First-principles data

According to r2SCAN, a neutral missing Ta atom in TaNbC (space group P3m1, #156) (27-atom simulation cell) has an electronic density of states near the Fermi level (within about 0.4 eV) of 0.421 states/eV per atom. At the PBEsol level, a neutral O vacancy (3-fold site) in PtAgBi2O6 (space group R3) (30-atom cell) (remark: doubtful: the average over energy may be far from the value at the Fermi level itself, and can even change the other way) shows an electronic density of states near the Fermi level (within about 0.4 eV) of 0.355 states/eV per atom.